We ran r2SCAN meta-GGA on Cu substituting for Ti at the Σ3 (112)[1-10] symmetric tilt grain boundary in rock-salt TiN (lowest-energy site, one solute atom per 0.88 nm²) and found that its shortest Cu-N distance from the solute is 2.02 Å, its shortest Cu-Ti distance from the solute is 2.48 Å, its Bader charge of the Cu solute is 0.45 e and its Voronoi volume of the Cu solute is 11.1 Å³.